Computed values

As measured, Pt3Zr (P63/mmc) has a formation enthalpy of -552 kJ/mol (298 K). We ran OFR2 on L12 Pt3Zr and found that its formation energy per atom is -1.06 eV atom⁻¹.
We ran HSE06 on Al4N3P [R3m] (remark: doubtful: it includes the strain energy of another functional's geometry) and found that its formation energy per atom is -1.06 eV atom⁻¹.
We ran vdW-DF-cx on TlLa2NaTe4 [P2/m] (remark: doubtful: it includes the strain energy of another functional's geometry) and found that its formation energy per atom is -1.26 eV atom⁻¹.
We ran SG4 on GaAg2Au2 [Cmcm] and found that its formation energy per atom is -0.06 eV atom⁻¹.
When Nb6AgHg3 [Amm2] is calculated with r2SCAN+SOC, the formation energy per atom is 0.05 eV atom⁻¹.
When Zr2Hf3SSe9 [P3m1] is calculated with LDA (remark: doubtful: it includes the strain energy of another functional's geometry), the formation energy per atom is -1.42 eV atom⁻¹.
When Bi2Sb4O8BrCl [I4/mmm] is calculated with LDA (remark: doubtful: it includes the strain energy of another functional's geometry), the formation energy per atom is -1.48 eV atom⁻¹.
We ran PET-OMat-S (machine-learned potential) on Al3GaN2Sb2 [Pm] (remark: doubtful: it includes the strain energy of another functional's geometry) and found that its formation energy per atom is -0.32 eV atom⁻¹.